Simulation summary

- alpha-nickel monosulfide, (101̄0) surface plane, 9.0 Å thick film: r²SCAN density of electronic states g(E) within roughly 0.2 eV on either side of the Fermi level 0.703 states/eV per atom
- CuAl3 in C2/m, (010) surface, 5.6 Å film: PBE (remark: doubtful: the k-mesh, or the interpolation on it, may be too coarse) density of electronic states g(E) within roughly 0.2 eV on either side of the Fermi level 0.399 states/eV per atom
- RuIr in P6̄m2, hexagonal, (112̄0) surface plane, 9.5 Å thick film: PBE density of electronic states g(E) within roughly 0.2 eV on either side of the Fermi level 1.374 states/eV per atom
- ordered Hf₀.₅Zr₀.₅N in P6̄m2, hexagonal: PBEsol density of electronic states g(E) within roughly 0.2 eV on either side of the Fermi level 0.260 states/eV per atom, Voigt–Reuss–Hill shear modulus 165.0 GPa, Young's modulus E in the Hill approximation 412.6 GPa, elastic constant C11 529.5 GPa, elastic constant C12 153.3 GPa, elastic constant C13 136.7 GPa